PBEsol run on HfVSi2O7 (C2, #5), neutral interstitial He atom (He_i), 33-atom simulation cell finished: calculated largest energy gap near the Fermi level = 1.074 eV, calculated electronic gap between occupied and empty levels = 1.074 eV
r2SCAN+rVV10 run on CrNbCN (P4/mmm), H substituting for N, 1 in 8 finished: substitution energy E_sub = 1.66 eV
LDA run on BaHBr2 (P2/m, #10), neutral vacant Br site (VBr) (14-fold site), 32-atom simulation cell finished: total magnetic moment per cell = 1 μB, maximum atom-resolved spin moment = 0.023 μB
r2SCAN run on ZrNbMn2 (P4/mmm, #123), (110) face, 4.3 Å thick finished: density of electronic states g(E) within roughly 0.2 eV on either side of the Fermi level = 0.922 states/eV per atom, spin polarization near the Fermi level = -28.37 %, maximum atom-resolved spin moment = 2.839 μB
r2SCAN+D3(BJ)+SOC run on Ta7NbN8 (P-6m2, #187) finished: atomic volume = 10.5 A^3/atom
HSEsol run on ReGaSi (P4/nmm, #129), (110) face, 11.2 Å thick (remark: doubtful: it includes the strain energy of another functional's geometry) finished: surface formation energy = 2.56 J/m^2
HISS run on Ag2SnTe3 (Cmc21) finished: calculated min. direct gap = 0.963 eV, mh* (harmonic average over directions) = 0.574 m0
PBEsol run on BaPd6Sb4 (P-6m2, #187), neutral vacant Sb site (VSb) (6-fold site), 33-atom simulation cell finished: density of electronic states g(E) within roughly 0.4 eV on either side of the Fermi level = 0.487 states/eV per atom
vdW-DF3-opt2 run on TaVSe5 (Pmn21) finished: calculated energy band gap = 0.42 eV
r2SCAN+SOC run on Pd4AuAl (C2/m, #12), neutral vacant Au site (VAu), 36-atom cell, chemical potentials of the pure elements (remark: doubtful: it includes the strain energy of another functional's geometry) finished: ΔEf = 1.54 eV
HSE06+D3(BJ) run on BeSe (P4/nmm), neutral Be vacancy, 64-atom cell (remark: doubtful) finished: total magnetic moment per cell = 2 μB
PBEsol run on HgZnSe2 (Cm), (010) surface, 8.3 Å film finished: surface formation energy = 0.27 J/m^2
r2SCAN+D3(BJ) run on VPtSSe3 (Cm, #8), atomically thin sheet, 1-layer slab finished: maximum atom-resolved spin moment = 1.235 μB
r2SCAN run on Hf3Cu4Si2 (P-62m, #189), neutral antisite Hf on the Cu sublattice (HfCu) (12-fold site), 27-atom simulation cell finished: average displacement of first-nearest-neighbor atoms away from the defect site = 0.063 Å, maximum atomic displacement in the host lattice = 0.155 Å
PBEsol run on PtRh2S4 (I4_1/amd, #141) finished: density of electronic states g(E) within roughly 0.4 eV on either side of the Fermi level = 0.512 states/eV per atom
r2SCAN+D3(BJ)-ATM+SOC run on Ba2AuCuAs2 (P-6m2, #187), (11-20) face, 11.0 Å thick finished: calculated min. direct gap = 0.255 eV